Q: What does r2SCAN+rVV10 give for the band of the Si-O stretch of OH bonded to Si (the lower in wavenumber of 2 such; one mode per cell) at the reacting site after the step Mg-O-H* + Hf(NMe2)4 → Mg-O-Hf(NMe2)3* + HNMe2 (earlier: MgCp2 binds at O-H and loses Cp as CpH, then H2O replaces the grafted group's Cp with OH, releasing CpH) on hydroxylated α-cristobalite SiO2(101) (single silanols, 4.9 OH/nm²) (1.6 nm² supercell) (remark: the product may have lower forms)?
A: The mean internuclear distance r of the bonds taking part in the stretch is 1.629 angstrom and the interatomic force constant along the bond axis, from the Cartesian Hessian is 26.2 eV/Å².